Calculated properties

Crystal, Symmetry, Method, Result
monoclinic CaAl2Si3O10·3H2O, Cc, DFT (r2SCAN), hole effective mass along the a axis 3.8 m0
monoclinic MnPdO4, C2/m, r2SCAN+U+rVV10, valence-band hole effective mass at an angle of 3° to a 1.8 m0; mh* along b 2.5 m0; mh at 3° to the (001) plane normal 5.8 m0
orthorhombic Mg2RhO2(BO3), Pbam, DFT (r2SCAN), effective mass of holes in the c direction 2.3 m0; hole effective mass along the a axis 5.4 m0; mh* along b 14 m0
hexagonal Sr6FeN5, P6_3/mcm, DFT (r2SCAN), effective hole mass parallel to the ab plane 3.9 m0
tetragonal Ba2Gd2O5, P4mm, DFT (r2SCAN), effective hole mass parallel to the ab plane 0.68 m0
monoclinic Ge2VBr6, C2/m, r2SCAN+U+rVV10, hole effective mass along a direction 28° from [101] 1.0 m0; hole effective mass along a direction 13° from [10−1] 1.8 m0; mh* along b 2.3 m0
orthorhombic Sr2YNi2GaO7, Ima2, r2SCAN+U, effective mass of holes in the c direction 0.57 m0; mh* along b 1.1 m0
LaGeS3, P21/c, DFT (r2SCAN), effective mass of holes at 12° to the bc-plane normal 0.78 m0; effective mass of holes at 12° to the c-axis 1.4 m0; mh* along b 2.0 m0